Calculations on a surface Ti atom (bonded to 6 Si, and to O of the adsorbate; level with the adsorbate-free surface's top heavy atom) beside adsorbed atomic O on pristine C54 TiSi₂(001) (at a coverage of 0.64/nm²) with PBEsol ΔSCF on r2SCAN+rVV10 geometries (remark: its lab check passed, but had no case like this; the thin slab distorts; the surface is metastable, as it has a lower form) yield a XPS chemical shift of Ti 2p3/2 from the substrate component of 0.72 eV.
With r2SCAN ΔSCF on r2SCAN+rVV10 geometries, we obtain for a surface Ti atom (bonded to 5 N, and to C of the adsorbate; level with the adsorbate-free surface's top heavy atom) beside reacted hexafluorobutadiene (split into C4F5 (on Ti) and F (on Ti)) on bare TiN(100) (coverage 0.86 per nm²) (remark: its lab check passed, but had no case like this; other products may be lower) a XPS chemical shift of Ti 2p3/2 from the substrate component of 0.22 eV, an initial-state term of ΔEB(Ti 2p3/2) relative to the substrate line of 0.20 eV and a final-state contribution to the Ti 2p3/2 core-level shift relative to the substrate peak of 0.02 eV.